r²SCAN+rVV10 gives Mg-doped rutile TiO2 with 1 Mg replacing Ti and 1 O vacancy per 8 formula units (most energetically favorable configuration examined, (101) film epitaxially constrained to the RuO2 lattice, symmetry P1, ideal rutile parent-cell axes) (remark: this method missed its lab check; for one orientation of the dopants; r2SCAN+rVV10 missed a lab check of how strain shifts anatase's soft mode; undoped rutile TiO2 comes out much too soft) a soft-mode frequency (E ∥ a) of 93 cm-1, a soft TO mode frequency for E ∥ b of 125 cm-1, a soft-mode frequency (E ∥ c) of 125 cm-1, a fractional soft-mode contribution to ε_ion along a of 0.15, a soft-mode fraction of the ionic dielectric tensor component ε_ion,bb of 0.17 and a fraction of the c-axis ionic permittivity due to the soft mode of 0.10.
HSE06 ΔSCF on r²SCAN+rVV10 geometries predicts that a surface Si atom (bonded to 3 O, and to Co of the adsorbate; 1.1 Å below the adsorbate-free surface's top heavy atom) beside reacted CoCp(CO)2 (inserted into a surface Si-O bond) on dried amorphous SiO2, with strained, exposed Si and 1.4 free OH per nm² (coverage 0.69 per nm²) (remark: its lab check passed, but had no case like this; one small patch, and a learned potential made the glass; the surface is metastable, as it has a lower form; other products may be lower) has a BE(Si 2p3/2) relative to E_vac of the surface prior to adsorption (single-line experimental calibration) of 107.97 eV and a XPS chemical shift of Si 2p3/2 from the substrate component of -0.88 eV.
transition-state theory on HSE06-D3(BJ)//r²SCAN+rVV10 gives the reaction O-H* + Mo(MeCp)(CO)2(NO) → O-Mo(CO)2(NO)* + MeCpH (Mo(MeCp)(CO)2(NO) = dicarbonyl(methylcyclopentadienyl)(nitrosyl)molybdenum) at a full inhibitor layer of acetic acid (bound by AcOH + OH* → C2H3O2* + H2O; 5.4 per nm²), less one molecule per cell, on amorphous Al2O3 surface with an OH density of 7.2 nm⁻² (surface cell area 1.11 nm², p = 10 Pa) (remark: not checked against measurements; a higher saddle may lie on the way; an unconfirmed saddle; one patch of a glass that a learned potential made; the reference layer relaxed to a lower form; the slab has a lower form; with estimated vibrations) a log10 of the net rate per site in s⁻¹ at 150 °C, ignoring competing reactions of -27.5, a log10 of the net rate per site in s⁻¹ at 250 °C, ignoring competing reactions of -22.7 and a log10 of the net rate per site in s⁻¹ at 350 °C, ignoring competing reactions of -19.4.
B2GP-PLYP-D3(BJ)//ωB97X-D3(BJ) predicts that the gas-phase dissociative electron attachment e⁻ + BHMe → BMe + H⁻ (remark: not checked against measurements) has a thermochemical reaction threshold ΔE(0 K) of 2.70 eV.
transition-state theory on ωB97M-V//PBE0-D3(BJ) predicts that the gas-phase reaction GaH2(NHMe) → GaH3 + HN=CH2 (remark: not checked against measurements) has a log10 of the first-order rate coefficient at the high-pressure limit, in s⁻¹, at 200 °C of -5.2, a log10 of the first-order rate coefficient at the high-pressure limit, in s⁻¹, at 300 °C of -2.0 and a log10 of the first-order rate coefficient at the high-pressure limit, in s⁻¹, at 400 °C of 0.2.
r²SCAN+rVV10 predicts that perovskite (SrTiO3)_4 containing 1 Sr-site La and 1 O-site N (lowest-energy configuration found, zero stress, space group P1, pseudocubic axes with a ≤ b ≤ c) (remark: not checked against measurements; the cell is polar, so this may be a frozen ferroelectric's response; omits the quantum motion that keeps real SrTiO3 non-polar; includes local shifts around the defects) has an ionic polarisation using formal charges of 8.3 μC/cm2.
PBEsol + Boltzmann transport with a constant mean free path gives AlAu2Zr3 (Fd-3m, #227) (r2SCAN-optimized geometry) (remark: the same calculation in r2SCAN missed its lab check) an effective carrier density derived from the magnitude of the averaged Hall coefficient at 295 K of 1.30 ×10²² cm⁻³ and a Hall mobility per nanometre of carrier mean free path (T = 295 K) of 1.66 cm²/(V s).
DFT-r2SCAN predicts that a Ru interstitial (Ru_i) in Ru2Si (Pnma, #62) (remark: not checked against measurements; its lowest form is Ru on Si's site plus Si interstitial) has an effective defect formation energy in the stoichiometric compound at 300 °C of 3.54 eV and an Eb (positive if bound) for Ru on Si's site and Si interstitial of 0.48 eV.